First-principles data

formula & space group & functional & remark & result \\
\hline
Cs2Na2BaF7 & C2/m & HSE & - & largest absolute integrated magnetization in any F atomic sphere 0.61 Bohr magnetons \\
FeNi4Ir2 & C2/m & r²SCAN & - & Drude plasma frequency 4.12 eV; root-mean-square Fermi velocity 2.99 ×10⁵ m/s; electrical resistivity times electron MFP 9.79 ×10⁻¹⁶ Ω m²; ħω_p,min 3.58 eV; Drude plasma energy (maximum over directions) 4.73 eV; electrical resistivity times electron mean free path (ρ·λ) for transport along the best axis 7.52 ×10⁻¹⁶ Ω m² \\
ScZrPd2 & P4/mmm & r²SCAN & - & ε2 at 3 eV excluding the intraband (Drude) term 5.7; ε2 at 5 eV excluding the intraband (Drude) term 13 \\
Cu2MnV3(PO4)6 & P1 & r²SCAN+U & - & 3d-projected electron count per Cu site in the occupied bands 9.4; centre of gravity of the occupied Cu 3d states with respect to the Fermi energy -1.89 eV; 3d-projected electron count per Mn site in the occupied bands 4.8; centre of gravity of the occupied Mn 3d states with respect to the Fermi energy -4.59 eV; 3d-projected electron count per V site in the occupied bands 2.9; centre of gravity of the occupied V 3d states with respect to the Fermi energy -4.46 eV \\
YNiZnSi2 & I-4m2 & r²SCAN & - & elastic shear modulus 79.5 GPa; Young's modulus 197 GPa; Poisson's coefficient ν 0.24; volumetric mass density 5.71 g/cm3; incompressibility K 125 GPa; Ranganathan–Ostoja-Starzewski anisotropy index 0.12 \\
YSb2 & C2/m & r²SCAN+rVV10 & - & mean atomic volume 27.6 Å^3/atom \\
La2Ir4GaAs3 & P-4m2 & r²SCAN & - & stiffness coefficient c11 220 GPa; stiffness coefficient c12 130 GPa; stiffness coefficient c13 132 GPa; stiffness coefficient c33 242 GPa; stiffness coefficient c44 73.7 GPa; stiffness coefficient c66 60.0 GPa \\
Hf2TiPt4Sb4 & I-42m & r²SCAN & - & ratio of bulk modulus to shear modulus 2.42; vl 4.22 km/s; sound velocity vT (shear mode) 2.18 km/s; Debye-averaged speed of sound 2.44 km/s; Debye temperature TD 258 K; minimal lattice thermal conductivity (k_min) 0.60 W/(m K) \\
NaCeTeSe & R3m & r²SCAN+rVV10 & - & conduction-band effective mass parallel to the ab plane 13 mₑ \\
EuAmZr2O7 & Imma & r²SCAN & - & saturation magnetic polarisation Js 0.93 T; spin polarization at the Fermi level 100 % \\
NiTc2O8 & P-3m1 & r²SCAN+U+rVV10 & - & mh (∥ ab) 4.8 mₑ; effective mass of holes in the c direction 6.6 mₑ \\
Rb3Ba2NpO6 & C2/m & r²SCAN+U & - & saturation magnetic polarisation Js 0.095 T \\
In2GeSe4 & C2/m & r²SCAN+rVV10 & - & stiffness coefficient c46 -5.2 GPa \\
CaCuO2 & C2/m & r²SCAN+U & - & average net Bader charge per Ca atom 1.54 e; average net Bader charge per Cu atom 1.09 e; average net Bader charge per O atom -1.32 e \\
Nb3C2As & P6_3/mmc & r²SCAN & metallic, and in good metals electrons carry most of the heat & electronic thermal conductivity at 300 K from the Wiedemann–Franz law (PBEsol) 13 W/(m K); ratio of bulk modulus to shear modulus 1.96; vl 6.90 km/s; sound velocity vT (shear mode) 3.80 km/s; Debye-averaged speed of sound 4.24 km/s; Debye temperature TD 533 K; minimal lattice thermal conductivity (k_min) 1.4 W/(m K) \\
TaVSi & P-62m & r²SCAN & - & formation enthalpy -0.62 eV per atom \\